First-principles data

Within r²SCAN+rVV10, a slab model of the monoclinic HfO2 (100) surface (P21/c, free-standing, 6 cation layers) (1 H2O adsorbed on each surface per 27 Å² cell) (remark: not checked against measurements) is found to have an ECN of cation layer 1 from each surface, averaged over the two sides of 6.0, an ECN of cation layer 2 from each surface, averaged over the two sides of 6.7 and an ECN of cation layer 3 from each surface, averaged over the two sides of 6.8. the gas-phase abstraction TaH3Cp2 + H → TaH2Cp2 + H2 was studied in ωB97M-V//ωB97X-D3(BJ), where its Eckart tunnelling factor κ at 100 °C for the highest TS equals 1, its Eckart tunnelling factor κ at 200 °C for the highest TS equals 1, its Eckart tunnelling factor κ at 300 °C for the highest TS equals 1 and its Eckart tunnelling factor κ at 400 °C for the highest TS equals 1. The O self-interstitial (O_i) in cubic In2O3 (charge -1, spin 1/2, about C1 symmetry, nucleus: O with 4 In at 2.14 to 2.21 Å, 2.67 Å from the atom with the most spin) was studied in HSE06 (remark: this charge is never the stable one), where its ¹⁷O A_iso equals -9.83 MHz, its axial component of the ¹⁷O hyperfine tensor, (A∥ − A_iso)/2 equals -7.84 MHz, its eQV_zz/h at the ¹⁷O nucleus equals 1.42 MHz, its EFG asymmetry (Vxx − Vyy)/Vzz equals 0.63, its atomic spin population (Voronoi partitioning) equals 0.042 electrons and its PAW-sphere s spin population of the atom equals 0.002 electrons. CH3C(O)NC adsorbed on Cu(111) was studied in rev-vdW-DF2 (remark: this method missed its lab check), where its formation energy referenced to gas-phase CH4, NH3, H2O and H2 equals 4.85 eV. the loss of one H atom from adsorbed CH2C to the Ru(10-11) surface, leaving CHC* and H* was studied in rev-vdW-DF2 (remark: this method missed its lab check), where its activation energy (Ea) relative to the adsorbed reactant state equals 0.39 eV. the splitting of a free SiHFClBr molecule into neutral SiHClBr and F fragments was studied in ωB97M-V//ωB97X-D3(BJ) (remark: not checked against measurements), where its bond strength (BDE, 0 K) equals 6.59 eV. Within harmonic transition-state theory on rev-vdW-DF2, the reaction SiCl2OH* → SiCl2* + OH* on Ru/Si-terminated CsCl-type RuSi(110) (remark: this method missed its lab check on barriers) is found to have a 200 °C forward rate constant, log10(k/s⁻¹) of 1.9, a 300 °C forward rate constant, log10(k/s⁻¹) of 3.8, a 400 °C forward rate constant, log10(k/s⁻¹) of 5.2 and a base-10 logarithm of the per-site reverse rate constant in s⁻¹ at 300 °C and unit coverages of 10.0. [Zn(C7H6N2)(H2O)5]²⁺(aq) (octahedral, singlet, ligand bound by 1 ring N, protonated at ring N; ligand, in any protonation state: benzimidazole) was studied in ωB97M-V/SMD//B3LYP-D4 with 12 explicit outer waters, where its total charge on the outer waters from IAO population analysis equals 0.44 e.